optPBE-vdW run on Sn2Au2Sr3 (space group C2/m), (001)-oriented surface, film thickness 22.7 Å finished: WF = 3.47 eV
DFT-r2SCAN run on TiTa2C2 (space group C2/c), (110) surface, 13.3 Å film finished: WF = 3.75 eV
DFT-r2SCAN run on TiNbCN (space group C2/m), (100) surface, 8.7 Å film finished: WF = 3.18 eV
OFR2 run on NbTe2 (space group P6_3/mmc), sheet, number of layers: 3 finished: WF = 4.63 eV